At the binary-encounter-Bethe (BEB) theory on G0W0 levels//ωB97X-D3(BJ) level, gaseous Pd(NH2)(hfac) (name: amido(hexafluoroacetylacetonato)palladium) (remark: not checked against measurements) shows a total cross section for ionization by electron impact at 70 eV of 25.8 Å², a total cross section for ionization by electron impact at 100 eV of 26.8 Å², a total cross section for ionization by electron impact at 200 eV of 23.6 Å², a total cross section for ionization by electron impact at 500 eV of 15.1 Å² and a total cross section for ionization by electron impact at 1000 eV of 9.52 Å².
At the r2SCAN ΔSCF on r2SCAN+rVV10 geometries level, a C atom (bonded to H and 2 C, and to 3 Ta of the surface; one of 2 alike) of intact adsorbed HfCp(NMe2)3 on Ta(110) (clean surface) (θ = 0.81 nm⁻²) (remark: its lab check passed, but had no case like this; partly dissociated, with a bond stretched by over 18%) shows a C 1s BE (vs. EF, one-point calibration to experiment) of 284.70 eV.
At the ωB97X-D3(BJ) level, the product complex of the gas-phase ligand exchange Ti(CH3)Cl3 + AlI3 → Ti(CH3)Cl2I + AlClI2 (singlet) shows an Al-Cl bond distance (bond that forms during the reaction) of 2.22 Å and a Mayer bond order of the Al–Cl bond formed in the reaction of 0.74.
At the rev-vdW-DF2 level, a single adsorbed Sb atom on θ-TaN(0001) bearing a full NH layer at the next N positions (remark: an idealized termination) shows a shortest distance to an N atom at the most stable adsorption site of 2.15 Å, a zad − z_top(clean) at the lowest-energy site of 0.77 Å, a Bader charge at the lowest-energy site of 0.72 e and an unsigned Hirshfeld spin moment of the adatom in its ground-state adsorption site of 0.00 Bohr magnetons.
At the DD-PBE0 on HSE06 geometries level, substitutional Ca on the Al site adjacent to substitutional F on the O site (Ca_Al–F_O) in sapphire (aluminum oxide) (charge -1, spin 1/2, about C1 symmetry, nucleus: Al with 5 O at 1.81 to 2.04 Å, 2.72 Å from the atom with the most spin) (remark: this charge is never the stable one) shows an aluminum-27 nuclear quadrupole coupling eQV_zz/h of -5.11 MHz and a spin-up minus spin-down electron count in the atom's Voronoi cell of 0.080 electrons.
At the DFT-HSE06 level, substitutional Cd on the In site adjacent to P on the In site (Cd_In–P_In) in zinc-blende indium(III) phosphide (ground-state structure at each charge state q) shows a V_rel (q = +1, EF = VBM) of -15.6 Å^3, an Ω_rel for q = +1 with EF at the conduction-band minimum of -1.4 Å^3, a (dE_f/dε_∥)_min over orientations, (001) biaxial strain, tension positive, q = +1, EF = E_VBM of 53 meV/%, a biaxial strain coefficient of the defect formation energy ((001) plane, tensile positive), highest value over all orientations, charge state +1, Fermi energy at the valence-band edge of 68 meV/%, a dE_f/dε for uniaxial stress ∥ [110] (ε > 0 in tension, q = +1, EF = E_VBM, min. over orientations) of 23 meV/% and a maximum strain derivative of the defect formation energy over orientations, uniaxial tension along [110], charge state +1, Fermi level at the VBM of 34 meV/%.
At the RPBE ΔSCF on r2SCAN+rVV10 geometries level, a surface Co atom (bonded to H and 9 Co, and to Si of the adsorbate; 0.1 Å above the adsorbate-free surface's top heavy atom; one of 3 alike) beside reacted SiH3Cl (split into ClH2Si (on Co) and H (on Co)) on Co(0001) (clean surface) (θ = 1.19 nm⁻²) (remark: its lab check passed, but had no case like this; other products may be lower; about the mean of a spin-split line) shows an EB(Co 2p3/2) − EB(substrate Co 2p3/2) of 0.03 eV.
According to binary-encounter-Bethe (BEB) theory on G0W0 levels//ωB97X-D3(BJ), gaseous Mo(cod) (name: (1,5-cyclooctadiene)molybdenum) (remark: not checked against measurements) has a total cross section for ionization by electron impact at 8 eV of 0.689 Å², a total cross section for ionization by electron impact at 10 eV of 2.53 Å², a total cross section for ionization by electron impact at 12 eV of 4.75 Å², a total cross section for ionization by electron impact at 15 eV of 9.01 Å², a total cross section for ionization by electron impact at 20 eV of 15.8 Å² and a total cross section for ionization by electron impact at 30 eV of 24.7 Å².
According to RPBE//r2SCAN+rVV10, the reaction O-Cu(hfac)* + H2 → O-CuH* + Hhfac (co-reactant's ligand exchange; following O-H* + Cu(hfac)2 → O-Cu(hfac)* + Hhfac; the grafted Cu is bonded to one O of the surface) on α-cristobalite SiO2(101) terminated by 4.9 non-geminal single silanol groups per nm² (A = 1.63 nm² per surface cell) (remark: not checked against measurements) has an adsorption energy before reaction (negative if bound) of 0.08 eV, an energy of reaction between isolated reactants and isolated products of 0.70 eV, a ΔE_rxn from the separated reactants to the adsorbed products, prior to desorption of 1.06 eV and an energy needed to release the adsorbed product into the gas phase of -0.36 eV.
According to DFT-r2SCAN, planar-constrained hexagonal h-AlN with 8.33% of the cations replaced by Zn and 8.33% by Hf (epitaxially strained to the (0001) plane of the wurtzite phase at 0% biaxial strain, single Al40Zn4Hf4N48 SQS) (remark: not checked against measurements) has an energy relative to the wurtzite film of 362.4 meV per formula unit.
At the DD-PBE0 level, a single H substituting for one O in amorphous In–La oxide of composition In:La = 5:1 (remark: a learned potential made the glass; not checked against measurements; in r2SCAN it would probably ionise first at some sites) shows a site-to-site standard deviation of the minimum single-hop barrier from metal-bound H to a hydroxyl, q = +1 of 0.33 eV and a lowest single-hop barrier, standard deviation over sites (q = +1, H moves among the metals) of 0.43 eV.
According to DFT (LDA), zinc blende BeO (fully relaxed cell) has an a lattice parameter of 3.760 Å.
According to rev-vdW-DF2 with spin-orbit coupling, an AlSe monolayer with the GaSe structure on polar monolayer Ga2Se3 with the α-In2Se3 structure (1×1/1×1 commensurate cells, polar layer strained to fit, polarization directed away from AlSe (GaSe type), which sits on the polar layer's sixfold face) (remark: not checked against measurements) has a conduction band offset (GaSe-type AlSe's edge minus the polar layer's) of 0.948 eV and a conduction band edge of GaSe-type AlSe relative to the vacuum below the polar layer of -2.992 eV.
According to DFT-HSE06, a Ge dangling bond (backed by three O) near the interface of GeO2 on Ge(111) (5.9 Å into the amorphous GeO2 from interface 2) (remark: one site in one model; this method missed its lab check) has an a_iso (73Ge, atom with the most spin, q = 0) of -643.5 MHz.
At the RPBE level, Zn at the Σ11 (113)[1-10] symmetric tilt grain boundary in bcc Mo (one solute atom per 0.99 nm²) (remark: the same calculation in r2SCAN missed its lab check) shows a segregation energy at the most stable site, relative to a substitutional site in bulk Mo (negative = favorable segregation) of -0.54 eV.
According to transition-state theory on r2SCAN+rVV10, an isolated Cu adatom at the A step of stepped Mg(0001) (square microfacet) (remark: this method missed its lab check on barriers; the adatom is metastable, as it's lower once it enters or rearranges the surface; the prefactor is assumed, and may be tenfold off; only a scale, as the barrier is under 3 kT) has an interlayer mass-transport rate per path, exchange mechanism, downward, at 25 °C of 1.1e+12 s⁻¹, an interlayer mass-transport rate per path, exchange mechanism, downward, at 100 °C of 1.1e+12 s⁻¹, an interlayer mass-transport rate per path, exchange mechanism, downward, at 250 °C of 1.1e+12 s⁻¹ and an interlayer mass-transport rate per path, exchange mechanism, downward, at 400 °C of 1.1e+12 s⁻¹.